Cl on N's site in a stack of amorphous HfO2 and amorphous SiO2 between TiN(001) electrodes with 1.7 more O per nm², in the electrode's outer plane at interface 1 (with the amorphous HfO2), at a site bonded to 5 Ti, 8.6×10¹³ per cm² / DFT (r2SCAN) (remark: one site in one model; not checked against measurements) / formation energy at the electrode's Fermi level (against Cl2 molecules and N2 molecules) 2.01 eV